Within HSE06+rVV10 on r2SCAN+rVV10 geometries, Sc single atom + V_Se(top) in free-standing 1H-MoSe2 monolayer (remark: the same calculation in r2SCAN+rVV10 missed its lab check) is found to have an E_b at the lowest-energy site, relative to the free atom (positive = bound) of 5.26 eV, a saddle-point energy for permeation relative to the free atom of -1.62 eV, an energy of the lowest-energy site referenced to the adatom on the pristine sheet of -3.66 eV and a ΔE_TS for passing through the sheet (ref. adatom on pristine sheet) of -0.02 eV.
Within DFT-PBEsol, the band of the rock of CH3 bonded to Si (the 2nd highest in wavenumber of 3 such; 2 modes per cell) at the reacting site after the step N-H* + SiMe3(NMe2) → N-SiMe3* + HNMe2 on α-cristobalite SiO2(101) surface with 4.9 NH2/nm² (1.6 nm² cell) (remark: not checked against measurements; one of several forms of this termination; the product may have lower forms) is found to have an I_IR per cell (E ⊥ surface) of 2.3 km/mol.
Within RPBE//rev-vdW-DF2, the dissociation of adsorbed SiF(CH3)2 into adsorbed Si(CH3)2 and F on Ir(111) (remark: not checked against measurements) is found to have a Δ_rE for separately adsorbed species of 1.05 eV.
the MgF + F⁺ + 2e⁻ channel in the electron ionization of gas-phase MgF2 was studied in PBE0-D3(BJ)//ωB97X-D3(BJ) (remark: not checked against measurements), where its thermodynamic threshold (T = 0 K) equals 23.16 eV.
Within rev-vdW-DF2, SiH2OC(CH3)(CHC(CH3)(O)) adsorbed on Mo(321) is found to have a Bader charge on the adsorbate (net) of -1.88 e, an adsorbate-induced work function change, one adsorbate per 1.11 nm² of -0.18 eV and a largest harmonic frequency of the adsorbed species of 3026 1/cm.
Ga on Mg's site next to a vacancy of Mg in MgO [Fm-3m] (in the lowest form on its migration path) was studied in DFT-r2SCAN (remark: a rival form or path lies close; not checked against measurements), where its relaxation volume for q = -1, E_F at the VBM equals 1.4 Å^3 and its Ω_rel for q = -1 with E_F at the conduction-band minimum equals -8.4 Å^3.
An F atom (in CF; bonded to C) of reacted CF2 (split into CF (on Al and Ni) and F (on Al)) on bare NiAl(110) surface (coverage 1.08 per nm²) was studied in r2SCAN ΔSCF on r2SCAN+rVV10 geometries (remark: not checked against measurements; other products may be lower), where its F 1s binding energy plus the adsorbate-free surface's work function minus the 1s binding energy of F bonded to C in gaseous CF2 equals -5.84 eV, its ΔBE_initial(F 1s) vs. F bonded to C in CF2(g), with Φ of the adsorbate-free surface added equals -1.78 eV and its final-state contribution to the F 1s core-level shift relative to F bonded to C in gas-phase CF2, with the work function of the adsorbate-free surface added equals -4.06 eV.
AlMe3 adsorbed on bare TaC(100) (coverage 0.78 per nm², intact) was studied in r2SCAN+rVV10, where its d_min(C_ads-Ta_surf) equals 2.58 Å, its d_min(Al_ads-C_surf) equals 2.04 Å and its largest change in Al-C bond length on adsorption equals 0.084 Å.
wurtzite GaN in which Mg replaces 6.25% of the cations and 2.08% of the N sites are left vacant for charge compensation (stress-free, one quasi-random Ga45Mg3N47 cell) was studied in DFT-r2SCAN (remark: not checked against measurements), where its open-circuit longitudinal sound velocity along the c axis equals 7.98 km/s.
Within DFT-r2SCAN, an In atom (bonded to 5 O; 3.22 Å from the defect) at an O vacancy holding one H (charge -1; as H on metal; the missing O was bonded to 2 In and 1 Ga; nearest metals Zn at 1.5 Å, In at 1.9 Å, Zn at 2.1 Å, Zn at 2.6 Å and Ga at 3.0 Å) in InGaZnO4 (amorphous, quench rate = 270 K/ps) (remark: such values missed their lab check, which had only other elements; a learned potential made the glass; metals trap two of the electrons, and in HSE06 such forms are almost never as stable as charge +1; includes a lasting rearrangement of the glass) is found to have a ¹¹⁵In quadrupolar coupling constant C_Q of 174 MHz and an EFG asymmetry parameter η of 0.45.
An In atom (bonded to 5 O and 1 H; to 5 O without the defect; 1.96 Å from the defect) at an O vacancy holding one H (charge +1; as H on metal; the missing O was bonded to 3 In and 1 Ga; nearest metals In at 2.0 Å, Ga at 2.0 Å, In at 2.7 Å, In at 3.3 Å and Ga at 3.6 Å) in amorphous In-Ga-Zn oxide (In:Ga:Zn = 2:1:1) was studied in HSE06 on r2SCAN geometries (remark: such values missed their lab check, which had only other elements; a learned potential made the glass), where its ¹¹⁵In quadrupolar coupling constant C_Q equals -229 MHz.
Within r2SCAN+rVV10, an O atom (bonded to C and Al, and to Ru of the surface) of intact adsorbed AlMe2(OiPr) on Ru(0001), with a quarter layer of O in hcp hollows (2×2) (coverage 0.99 per nm²) is found to have an oxygen–carbon bond length of 1.46 Å, an oxygen–aluminum bond length of 1.86 Å, an adsorbate–surface O–Ru bond length of 2.16 Å and a height relative to the topmost heavy atom of the surface before adsorption of 1.0 Å.
Within DFT (LDA), anatase TiO2 with 2 Sc for Ti and 1 O vacancy in 12 formula units (lowest arrangement found, stress-free, space group P1, the ideal anatase cell's axes a ≤ b) (remark: the same calculation in r2SCAN+rVV10 missed its lab check; the cell is polar, so this may be a frozen ferroelectric's response) is found to have a frequency of the soft mode polarized along a of 284 1/cm, a soft TO mode frequency for E ∥ b of 77 1/cm, a wavenumber of the soft transverse optical phonon polarised along c of 350 1/cm, a fraction of the a-axis ionic permittivity due to the soft mode of 0.16, a ratio of the soft-mode dielectric strength to the ionic permittivity along b of 0.13 and a soft-mode dielectric strength normalised to the sum over all polar phonons (E ∥ c) of 0.17.
Within r2SCAN+rVV10, layered hexagonal (held flat) GaN with compensating vacancies on 2.08% of the cation sites and compensating vacancies on 2.08% of the N sites (stress-free, Ga47N47 cell) is found to have an effective coordination number around Ga of 3.6, an average bond length of Ga of 1.940 Å, an effective coordination number around N of 3.6 and an average bond length of N of 1.941 Å.
Within scalar-relativistic Hartree-Fock, the Si + Zr system (two neutral atoms in free space) (lowest electronic state found, relative to the separate atoms) (remark: not checked against measurements) is found to have an E_int at R = 1.8 Å of 3.340 eV, an E_int at R = 2 Å of 0.807 eV and an E_int at R = 2.2 Å of -0.379 eV.
the Sc + Te system (two neutral atoms in free space) (lowest electronic state found, head-on collision, by centre-of-mass energy) was studied in scalar-relativistic CCSD(T) (remark: not checked against measurements), where its distance of closest approach at 1 eV equals 1.960 Å, its distance of closest approach at 3 eV equals 1.881 Å, its distance of closest approach at 10 eV equals 1.704 Å, its distance of closest approach at 30 eV equals 1.458 Å, its distance of closest approach at 100 eV equals 1.149 Å and its distance of closest approach at 300 eV equals 0.865 Å.
An isolated 2.19 nm thick (100) slab of AlPt [P2_13, No. 198] (18 atomic layers, both faces Al/Pt-terminated and cut 0.92 Å above the next Al/Pt layer, 300 K, current along the less conductive in-plane <100> axis) was studied in PBEsol on rescaled r2SCAN geometries (remark: not checked against measurements), where its Sharvin conductance per unit width equals 5.49 G₀/nm, its ballistic conductance normalised to cross-sectional area equals 0.194 ×10¹⁵ S/m², its ballistic conductance per unit area relative to bulk equals 0.930 and its σ/σ_bulk in the constant relaxation time approximation with τ = τ_bulk equals 0.865.
N vacancy filled by CH in a freestanding h-BN monolayer was studied in rev-vdW-DF2, where its charge state with the lowest formation energy at midgap E_F equals 0.00 e.
Within DFT-r2SCAN, a Ga atom (neighbours O at 1.84, 1.93, 1.94, 1.98 and 2.11 Å; nearest metal Zn at 2.91 Å; 4.17 Å from the defect) at interstitial H (charge 0; as H on metal; nearest metals Zn at 1.7 Å, Zn at 1.8 Å, Zn at 3.0 Å, Zn at 3.1 Å and Zn at 3.3 Å) in amorphous oxide of Ga and Zn in the atomic ratio 1:5 (remark: a learned potential made the glass; this form is never the stable one in HSE06) is found to have a s-orbital spin population in the atom's PAW sphere of -0.001 electrons, a n_p↑ − n_p↓ within the atomic PAW sphere of 0.000 electrons and a spin-up minus spin-down d occupation in the atom's PAW sphere of 0.001 electrons.
Within r2SCAN with HSE06 band edges, substitutional manganese on the yttrium site in C-type Y2O3 (on the 8a site with 6 O neighbours at a mean 2.28 Å, in the growth that favours it most, with chemical potentials relative to the elements of -0.56 eV for Mn and -4.59 eV for Y) (remark: not checked against measurements) is found to have an E_f(q = +1, E_F = E_VBM) of -1.12 eV, an E_f(q = 0, E_F = E_VBM) of 1.35 eV, an E_f(q = -1, E_F = E_VBM) of 4.41 eV, an E_f(q = -2, E_F = E_VBM) of 10.09 eV and an E_form (E_F at midgap) of 1.35 eV.
Within scalar-relativistic r2SCAN, an isolated pair of neutral Ar and Zn atoms (lowest electronic state found, relative to the separate atoms) (remark: not checked against measurements) is found to have an E_int at R = 1.1 Å of 53.99 eV, an E_int at R = 1.2 Å of 36.25 eV, an E_int at R = 1.3 Å of 24.41 eV, an E_int at R = 1.4 Å of 16.56 eV, an E_int at R = 1.5 Å of 11.37 eV and an E_int at R = 1.6 Å of 7.935 eV.
An In atom (bonded to 6 O at 2.08 to 2.33 Å) in amorphous oxide of In and Zn in the atomic ratio 1:3 (defect-free, quenched sample 3) was studied in LAK on r2SCAN geometries (remark: such values missed their lab check, which had only other elements; a learned potential made the glass), where its ¹¹⁵In quadrupolar coupling constant C_Q equals 178 MHz.
Within scalar-relativistic PBE0, the H + Ni system (two neutral atoms in free space) (lowest electronic state found, relative to the separate atoms) (remark: not checked against measurements) is found to have an E_int at R = 1.2 Å of -2.101 eV.
CF3 elimination from gaseous (CF3)2CO⁺ yielding CF3CO⁺ (parent molecule: hexafluoroacetone) was studied in ωB97M-V//ωB97X-D3(BJ) (remark: not checked against measurements), where its energy of dissociation at 0 K equals 0.87 eV.
Within RPBE//r2SCAN+rVV10, an inhibitor layer of butylphosphonic acid (bound by BuPO3H2 → PC4H10O3* + ½ H2) on bare Co(0001) slab (1.47 nm² cell) (remark: r2SCAN+rVV10 missed its lab check on layers' densities and losses) is found to have a reaction energy per added molecule from 0 to 0.7 per nm² of 0.14 eV, a reaction energy per added molecule from 0.7 to 1.4 per nm² of -0.43 eV, a reaction energy per added molecule from 1.4 to 2 per nm² of -0.43 eV, a reaction energy per added molecule from 2 to 2.7 per nm² of 0.10 eV, a reaction energy per added molecule from 2.7 to 3.4 per nm² of 1.05 eV and a reaction energy per added molecule from 3.4 to 4.1 per nm² of -0.26 eV.
Within PBEsol on HSE06 geometries, N on Al's site in wurtzite AlN [P63mc] (charge -3, spin 1/2, about C1 symmetry, nucleus: Al with 4 N at 1.83 to 1.90 Å, 3.64 Å from the atom with the most spin) is found to have a ²⁷Al quadrupolar coupling constant of -3.80 MHz and a Voronoi atomic spin population ρ of 0.003 electrons.
Substitutional fluorine on the silicon site in TiSi2 [Fddd, No. 70] (with a the shortest axis and c the longest) was studied in LAK + defect scattering theory (remark: not checked against measurements), where its Tr(Δρ_0)/(3c) (c → 0) equals 27.0 μΩ cm per at.%.
Within ωB97X-D3(BJ), gaseous Si(NH2)3(OSi(OCH3)2(CH2CH2CH3)) is found to have an electric dipole moment of 1.41 D.
Within B2GP-PLYP-D3(BJ)//ωB97X-D3(BJ), the gas-phase dissociative ionization e⁻ + SiMe3(NHSiMe3) → SiMe3⁺ + NHSiMe3 + 2 e⁻ (remark: not checked against measurements) is found to have a thermodynamic threshold (T = 0 K) of 11.12 eV.
Within optB88-vdW//rev-vdW-DF2, the reaction CH3* → CH2* + H* on Al-terminated θ-CuAl2(001) precovered with 8.2 CH3 per nm² (1.46 nm² cell) (remark: not checked against measurements; the surface itself rearranges; the layer rearranges into a higher form than its reference, and a lower one may exist) is found to have a Δ_rE for separately adsorbed species of 0.02 eV.
Ta(NH)Cl4* → Ta(HCl)NCl3* on the N-terminated ε-TaN(10-11) surface was studied in optB88-vdW//rev-vdW-DF2 (remark: this method puts whole depositions too far uphill; a bond is so stretched that an adsorbate may be little more than its pieces), where its Δ_rE for separately adsorbed species equals 1.20 eV.
Al-terminated Ru2Al3(001) surface, Os2Al3 structure type, atomically flat and clean (cut with its top layer 1.51 Å above the next (Ru) layer, primitive surface cell) was studied in r2SCAN + Boltzmann transport (remark: this method missed its lab check on pure metals), where its fraction of drift momentum lost in surface scattering, 1 - p (0 if specular) equals 0.004, its resistivity size-effect coefficient per surface, Δρ × t, thick-film limit equals 0.07 μΩ cm nm, its complement of the specularity parameter, 1 - p, before structural relaxation (0 for specular scattering) equals 0.003 and its (ρ_film − ρ_0)·t/2 for a thick film with two identical, totally diffuse surfaces equals 17.13 μΩ cm nm.